## BiN2F5 (Immm, no. 71), +3% biaxial strain in the (100) plane
PBEsol0 results
calculated Eg^dir: 5.375 eV

## SiNH6F (R3m, no. 160)
DFT (LDA) results
calculated Eg^dir: 4.751 eV

## Ca2GeS4 (P21/m, no. 11), +2.4% uniaxial strain along [001]
hybrid DFT (HSE06) results
calculated Eg^dir: 3.410 eV
strain energy per atom: 2.821 meV per atom
uniaxial stress (+ tensile, − compressive): 1.580 GPa

## Ba2GaO3Br (P4/nmm, no. 129)
hybrid DFT (HSE06) results
calculated Eg^dir: 3.491 eV
reciprocal of the direction-averaged inverse hole effective mass: 1.782 mₑ

## SnZr3S4Se4 (P3m1, no. 156)
HSE06+D3(BJ) results
remark: doubtful
calculated Eg^dir: 0.258 eV

## BaMgSeSO8 (R3), at 10 GPa
hybrid DFT (HSE06) results
calculated Eg^dir: 6.832 eV

## Mg2CuGaSe4 (I-4, no. 82), at 2 GPa
DFT (PBEsol) results
calculated Eg^dir: 1.098 eV

## SrNiSO6 (P312)
GW (G₀W₀@PBE) results
calculated Eg^dir: 2.404 eV